According to HSEsol, neutral antisite C on the N sublattice (C_N) (site 2 of 2) in a sheet of zinc tetracyanoborate (19-atom cell) (remark: doubtful) has an EA of 8.72 eV.
At the HSE06 level, the (100) surface of SrCl4 (space group P-1) (5.1 Å film) shows a calculated bandgap of 4.47 eV.
According to r²SCAN, the (010) surface of CaAs2 (space group P21/m) (3.8 Å film) has a calculated bandgap of 0.00 eV.
At the r²SCAN level, a neutral O vacancy (V<sub>O</sub>) (site 6 of 12) in PbBi<sub>3</sub>Fe<sub>3</sub>TiO<sub>12</sub> (space group P1) (simulation box of 40 atoms) (remark: not the ground state) shows a total spin moment per cell of 28 μB and a largest local magnetic moment (spin contribution) of 3.825 μB.
At the MACE-MPA-0 (machine-learned potential) level, Au on the Ti site (Au<sub>Ti</sub>) in half-Heusler TiPtGe (substituted fraction x = 1/8) shows a substitution energy of 3.03 eV.
According to HSE06+BSE, an ultrathin sheet of ScInS<sub>3</sub> (space group Cmc2<sub>1</sub>) (1-layer) has a lowest direct exciton binding energy of 0.653 eV and a first bright exciton energy E<sub>X</sub> of 2.717 eV.
At the LDA level, the (010) surface of LiTlZnSe2 (space group C2/m) (8.3 Å film) shows an ionisation energy of 5.20 eV.
According to r²SCAN, A15 Nb<sub>3</sub>Au has a lattice parameter a of 5.213 Å. In experiments on it, a = 5.205 Å (A15).
At the GGA-PBEsol level, a neutral Zr vacancy (6-fold site) in Zr3C2 (space group R-3m) (35-atom cell) shows a density of states within about 0.4 eV of the Fermi energy of 0.607 states/eV per atom.
According to r²SCAN, CuAgZnSiS2Te2 (space group C2) has a volume per atom of 23.5 Å³/atom.
At the GGA-PBEsol level, a slab model of the (100) surface of TlInSe (film thickness ~11 Å, plane indexed on the ordered lattice, K replacing the outermost Tl atoms) shows an ionisation energy of 2.34 eV.
According to r²SCAN, Ga substituting for Cd in CdInSbSe (space group R3m) (1 in 7) (remark: doubtful) has a substitution energy of 1.03 eV.
According to r2SCAN+D3(BJ)-ATM, Rh<sub>2</sub>Ga<sub>2</sub>Ge (10-10) (space group P-3m1) (film 3.6 angstroms in thickness) has a density of states within about 0.2 eV of the Fermi energy of 0.652 states/eV per atom.
At the GGA-PBEsol level, Li substituting for Cu in a sheet of CuGeO3 (1 in 6) shows a substitution energy of -2.48 eV.
According to r²SCAN, KMnSbI<sub>6</sub> (11-20) (space group P312) (film 7.6 angstroms in thickness) has a net magnetic moment μ of 0.56 Bohr magnetons per atom.
According to r2SCAN+D3(BJ)-ATM, In incorporated on the Hg sublattice (In_Hg) in Ag₂HgSnSSe₃ (space group Cm) (1 in 4) has a substitution energy of -0.55 eV.